thermal ALD of CoSi2 on Co/Si-terminated CoSi2(110) from Co(EtCp)2, then SiHCl3, then H2, doses: 10 Pa for 2 s then 100 Pa for 10 s then 100 Pa for 10 s, with 5 s purges
functional: a mean-field microkinetic model on RPBE//rev-vdW-DF2 (worse than guessing on published processes)
remark: this model missed its lab check; growth from the precursor alone may be false; the model has no sink for the precursor's carbon, so any that stays limits growth; some by-products' volatility is assumed; no growth of CoSi2; that may be false, as this functional puts deposition too far uphill
net areal density of Co atoms added per cycle at 100 °C: 0.00 atoms/nm²
net areal density of Si atoms added per cycle at 100 °C: 0.00 atoms/nm²
net areal density of Co atoms added per cycle at 300 °C: -0.0068 atoms/nm²
net areal density of Si atoms added per cycle at 300 °C: -0.014 atoms/nm²